{"formula": "free-standing ZrO2 slab (parent phase: polar orthorhombic Pca21, orientation: (001), cation layers: 6)", "case": "polar axis c, in-plane lattice relaxed, with areas as cut, with 1 × (OH⁻ added on the positive face and H⁺ added on the negative face) per 27 Å² cell", "xc": "one-shot HSE06 on r²SCAN+rVV10 orbitals and geometries", "remark": "not checked against measurements; rough, as the bare film leaves this phase", "total-energy change per pair of compensating surface charges, relative to the bare film, with H2O consumed (negative if favored) [eV]": 1.242}
{"formula": "free-standing (110) slab of tetragonal (P42/nmc) HfO2 with 6 cation layers", "case": "indexed with a = 3.6 Å, b = 3.6 Å, c = 5.2 Å, coverage of 1 NH3 per 26 Å² on each surface", "xc": "LDA on r²SCAN+rVV10 geometries", "remark": "not checked against measurements; the film left that phase as it relaxed, and what it became depends on the search; the bare film was held to its symmetry", "mean NH3 uptake energy per molecule, relative to the adsorbate-free film (negative if downhill) [eV]": -3.136}
{"formula": "free-standing Hf0.5Zr0.5O2 slab (parent phase: polar orthorhombic Pca21, orientation: (001), cation layers: 2)", "case": "c as the polar axis, Hf layers alternating with Zr layers, each surface carrying 2 adsorbed H2O per 26 Å²", "xc": "r²SCAN on r²SCAN+rVV10 geometries", "remark": "the same calculation in r2SCAN+rVV10 missed its lab check; includes the effect of the field from its faces' net charge; it may have no barrier to the lower form; rough, as the bare film leaves this phase; only metastable", "mean H2O uptake energy per molecule, relative to the adsorbate-free film (negative if downhill) [eV]": -1.218}